Simulation summary

- Si(100)-(2×1), with one F on each dimer atom, etch step (*Si)SiF3 + Cl(g) → *Si• + SiClF3(g) (Cl• breaking the last Si-Si back bond; once the site has reacted with 2 F2), 1.18 nm² cell: HSE06-D3(BJ)//r²SCAN+rVV10 (remark: this method missed its lab check on barriers; a barrierless path may exist; its electronic state is in doubt; semilocal DFT tends to lower or remove radicals' barriers) activation barrier (from the adsorbed state) 0.39 eV, reverse barrier (from the adsorbed products) 3.06 eV, overall barrier (largest rise from any state to a later one, desorption included) 0.44 eV
- a-InGaZnO (In:Ga:Zn = 2:3:1), O atom (bonded to 1 In and 2 Ga at 1.84 to 2.43 Å), pristine structure from quench run 6: LAK on r²SCAN geometries (remark: such values missed their lab check; a learned potential made the glass) quadrupole coupling C_Q of ¹⁷O 5.71 MHz
- the gas-phase silylation NiCl2 + Si2Cl6 → Ni(SiCl3)Cl + SiCl4: PW6B95-D3(BJ)//ωB97X-D3(BJ) (remark: not checked against measurements) activation enthalpy at 298 K (from separated reactants, triplet path) 52.7 kJ/mol
- amorphous Ga-Zn oxide (Ga:Zn = 5:1), O atom (bonded to 3 Ga and 1 Zn; to 3 Ga without the defect; 2.70 Å from the defect) at an O vacancy holding one H (charge -1; as H on metal; the missing O was bonded to 2 Ga and 1 Zn; nearest metals Ga at 1.4 Å, Ga at 1.8 Å, Zn at 2.8 Å, Ga at 3.2 Å and Ga at 3.3 Å): r2SCAN (remark: such values missed their lab check; a learned potential made the glass; metals trap two of the electrons) quadrupole coupling C_Q of ¹⁷O -2.18 MHz, field-gradient asymmetry η 0.30
- amorphous Ga-Zn oxide (Ga:Zn = 1:5), O atom (bonded to 1 Ga and 3 Zn at 1.88 to 2.07 Å), defect-free, quenched sample 5: LAK on r²SCAN geometries (remark: such values missed their lab check; a learned potential made the glass) quadrupole coupling C_Q of ¹⁷O -2.64 MHz
- a-InGaZnO (In:Ga:Zn = 1:4:1), Ga atom (bonded to 5 O at 1.88 to 1.98 Å), pristine structure from quench run 3: LAK on r²SCAN geometries (remark: such values missed their lab check; a learned potential made the glass) quadrupole coupling C_Q of ⁷¹Ga -11.0 MHz
- the aqueous equilibrium [Ag(C2H3N3)(H2O)2]⁺ + C2H3N3 ⇌ [Ag(C2H3N3)2]⁺ + 2 H2O, ligand, in any protonation state: 1,2,4-triazole: ωB97M-V/SMD//B3LYP-D4 with 12 explicit outer waters (remark: this method missed its lab check; the method's mean absolute error on like measurements is 2.5 log units) log10 of the binding constant at 25 °C 3.3, standard Gibbs energy of reaction at 25 °C -18.7 kJ/mol
- silica (SiO2) (#92), low-cristobalite structure, sheared along [100] on the (011) plane, other five stress components relaxed: r2SCAN (remark: this method missed its lab check; in r2SCAN an instability sets in before the peak) ideal shear strength (first peak of the true stress) 18.0 GPa, ratio of the ideal strength to the shear modulus 0.507